β-AuSe by hybrid DFT (HSE06) -> calculated energy band gap 0.1 eV [experiment: band gap 0.7 eV (β, bulk)]
NaOsSn$_4$ in I4/mcm by DFT (r2SCAN) -> calculated energy band gap 0.0 eV
K$_4$Li$_2$Hg$_2$S$_5$ in Imm2 by r²SCAN+rVV10 -> calculated energy band gap 2.3 eV
Na$_2$PdP$_2$ in P2$_1$/c by hybrid DFT (HSE06) -> calculated energy band gap 0.4 eV